compound & space group & system & observed & functional & calculated VBM–CBM gap [eV] \\
\hline
Ca3AsPO8 & #160 & constrained to the Ca3SbPO8 lattice & - & r2SCAN+rVV10 & 4.63 \\
2H-WSe2 & #194 & at p = 6 GPa & WSe2 (2H, P63/mmc) at ambient pressure: band gap 1.2 eV (bulk, indirect) & DFT (LDA) & 0.57 \\
CdSnO2 & P4/nmm & at 1 GPa & - & r2SCAN+rVV10 & 1.01 \\
thortveitite-type In2Ge2O7 & #12 & - & band gap 4.43 eV & HSEsol & 3.71 \\
karrooite (MgTi2O5) & - & - & band gap 3.4 eV (pseudobrookite) & AM05 & 2.83 \\
wurtzite AlN & P63mc & +2.4% biaxial strain in the (11-20) plane & unstrained AlN (wurtzite, P63mc): band gap 6.2 eV (300 K, direct) & PBE+D3(BJ) & 3.87 \\
ZrTi3O8 & #3 & uniaxially strained by -1.6% along [001] & - & DFT-PBEsol & 2.86 \\
Al4Se3S & #156 & constrained to the Ga4Se3S lattice & - & B3LYP & 2.37 \\
Cd2STe & #186 & - & - & DFT-HSE06 & 0.94 \\
WMoS2Te2 & #156 & - & - & rev-vdW-DF2 & 0.40 \\
In5PAs4 & #119 & - & - & PBE0 & 0.83 \\
Ga5AlAs6 & C222 & -2% biaxial strain in the (001) plane & - & HSE06@PBE & 1.13 \\
4H-SiC & #186 & initialized in form 1 of P63mc & band gap 3.28 eV (4H, 300 K) & DFT-PBEsol & 2.11 \\
Hf3WTi2N6 & #12 & constrained to the Hf3ZrTi2N6 lattice & - & DFT-r2SCAN & 0.00 \\
MgAl2S2Se2 & I41md & - & - & PBE0 & 3.35 \\
Sc2H3P3O9 & P63/m & - & - & DFT (LDA) & 4.46 \\